Task: estimate the r²SCAN result for Ca4Mg3H14 (space group P-62m).
Answer: number of 1s electrons per hydrogen atom in filled states 1.7 and occupied H 1s band centre relative to the VBM -2.19 eV